Computed values

Calculations on the (10-11) surface of Pd3Te8 [R-3] (slab: large) with RPBE yield a ΔE_H (RPBE) of 0.40 eV, a ΔE_O (RPBE) of 1.81 eV and a difference in energy of adsorption (H minus O) at the GGA-RPBE level of -1.41 eV.
With the study of doping limits (r2SCAN+rVV10, against HSE06's band edges), we obtain for monoclinic Ta3O6N [No. 8] a lowest Fermi level attainable by p-type doping, referenced to the VBM of 3.22 eV.
Calculations on stannite copper cadmium germanium selenide (no spin) with r2SCAN+rVV10 yield a formation energy of -0.40 eV per atom.
Calculations on SnGeO4 [Cmmm] with a search for hops corrected in HSE06 (with a learned potential, which alone relaxed some or all structures) (remark: here with no correction for the supercell's size) yield a lowest barrier to long-range interstitial Cu migration with the HSE06 hybrid functional of 0.081 eV.
Calculations on a (10-12)-oriented surface of hexagonal Zr2Ni3Si [No. 194] (no spin) with r²SCAN yield an E_vac − E_F of 3.32 eV.
Calculations on orthorhombic PtSnO4 [No. 65] with HSE06 yield a theoretical minimum vertical gap between the valence and conduction bands of 1.49 eV, a theoretical E_g^SOC of 1.67 eV, a ρ of 9.20 g/cm3 and an E_compound − E_competing phases of 12 meV/atom.
With r2SCAN+rVV10, we obtain for tetragonal MgHg2CdTe4 [No. 82] a shear elastic modulus of 13 GPa and a Young's modulus of 36 GPa.
With r²SCAN, we obtain for orthorhombic Tl2SrO4 [No. 62] a theoretical E_g of 0.47 eV.
With r2SCAN+rVV10, we obtain for colquiriite-type LiSAF a shear elastic modulus of 32 GPa and a Young's modulus of 84 GPa. As measured, it has a Young's modulus of 109 GPa (trigonal, 300 K).
Calculations on a (100)-oriented surface of orthorhombic CaO3 [No. 41] with r²SCAN yield a VBM depth below vacuum of 4.89 eV.
Calculations on a (012)-oriented surface of triclinic Fe13Ge2 [No. 2] with r²SCAN yield a surface energy σ of 2.20 J/m².
Calculations on a (211)-oriented surface of tetragonal CaCu2O4 [No. 88] with the study of adsorption in HSE06 (starting from r2SCAN's structures) yield an OH adsorption energy (HSE06) of -0.62 eV.
With r2SCAN+rVV10, we obtain for tetragonal SrAl4 [No. 139] a ρ of 2.94 g/cm3, a cohesive energy of 3.65 eV per atom and a total density of states (TDOS) at E_F of 0.249 per eV per atom. In experiments on it, the density is 2.948 g/cm³ (X-ray density).
Calculations on an isolated Mg impurity in cubic Mn3Co8Si5 [No. 221] with r²SCAN yield an E_sol(Mg) of -0.02 eV, a Mg solution enthalpy at saturation of 0.09 eV and a ΔV per Mg atom of 2.3 Å³.
With r²SCAN, we obtain for a (212)-oriented surface of tetragonal PtCu2Zn [No. 123] an E_vac − E_F of 4.66 eV.
With RPBE, we obtain for monoclinic Er2CO [No. 15] a ΔE_H (RPBE) of -0.65 eV.
With PBEsol, we obtain for hexagonal CaAg2Al3 [No. 191] an average volume per atom of 18.9 Å³/atom.
With r²SCAN, we obtain for the (111) surface of PdHg [P213] a surface energy σ of 0.89 J/m².
Calculations on Co [Fm-3m] with r²SCAN yield a ρ of 9.04 g/cm3, an E_compound − E_competing phases of 9 meV/atom, a cohesive energy of 4.70 eV per atom and a total density of states (TDOS) at E_F of 0.61 per eV per atom. As measured, it has a density of 8.8 g/cm³ (fcc, 298 K) and a cohesive energy of 98.7 kcal/mol (heat of sublimation at melting point).
With HSE06, we obtain for orthorhombic Mg2GaAsN4 [No. 31] a theoretical minimum vertical gap between the valence and conduction bands of 3.59 eV, a theoretical E_g^SOC of 3.59 eV, a ρ of 4.41 g/cm3 and an E_compound − E_competing phases of 12 meV/atom.
Calculations on monoclinic Nb40BC28 [No. 5] (no spin) with r²SCAN yield a formation energy of -0.63 eV per atom.
Calculations on a (11-21)-oriented surface of trigonal Li4Ag4In [No. 164] with r²SCAN yield an E_vac − E_F of 3.47 eV.
Calculations on O3-potassium chromite with r²SCAN yield a bulk modulus B of 129 GPa.
Calculations on monoclinic La2Ni15In11 [No. 8] with r²SCAN yield a signed spin polarisation of the current (majority +, minority −) of 4 %, a minimum plasma energy ħω_p over all directions of 2.04 eV, a largest plasma energy ħω_p along any direction of 2.41 eV, a resistivity–MFP product of 23.3 10⁻¹⁶ Ω m², a ρ_0λ along the optimal transport axis of 19.9 10⁻¹⁶ Ω m² and a resistivity × electron MFP, worst axis of 28.6 10⁻¹⁶ Ω m².
With r2SCAN+U, we obtain for triclinic SnMo7(P2O7)8 [No. 2] a ρ of 3.48 g/cm3 and an E_compound − E_competing phases of 5 meV/atom.
Calculations on tetragonal Y4Ag [No. 87] with r²SCAN yield an average volume per atom of 29.7 Å³/atom.
With r²SCAN, we obtain for tetragonal Zr5BN4 [No. 87] a bulk modulus B of 239 GPa.
With the study of doping limits (r2SCAN+rVV10, against HSE06's band edges), we obtain for tetragonal In2SnTe [No. 122] an n-type doping limit below the conduction band minimum of -0.42 eV and a lowest Fermi level attainable by p-type doping, referenced to the VBM of 0.09 eV.
Calculations on a (010)-oriented surface of orthorhombic ScHf2Sb [No. 63] with PBEsol yield an E_vac − E_F of 2.95 eV.
With r2SCAN, against HSE06's band edges, we obtain for P on Mo's site in Al2Mo3O12 [Pbcn] an acceptor ionization energy ΔE_A from the valence band edge of 2.37 eV and a deepest defect energy level (above the VBM or below the CBM, whichever is closer) of 2.37 eV.
Calculations on tetragonal CrPd6Te2 [No. 119] with r²SCAN yield a ρ of 9.12 g/cm3, an E_compound − E_competing phases of 75 meV/atom, a cohesive energy of 3.84 eV per atom and a total density of states (TDOS) at E_F of 0.81 per eV per atom.
Calculations on orthorhombic TaWB [No. 63] with r²SCAN yield a formation energy of -0.59 eV per atom.